Calculated properties

Compound & Case & Theory & Remark & Transition level above valence band of Ge (0/-1) [eV] & Transition level below conduction band of Ge (0/-1) [eV] & Transition level above valence band of amorphous GeO2 (0/-1) [eV] & Transition level below conduction band of amorphous GeO2 (0/-1) [eV] \\
\hline
O dangling bond (backed by one Ge) near the interface of GeO2 on Ge(001) & at a depth of 5.0 Å in amorphous GeO$_2$ from interface 2 & HSE06 & one site in one model; one charge is only metastable; this method missed its lab check & -0.09 & 0.76 & 3.22 & 1.96 \\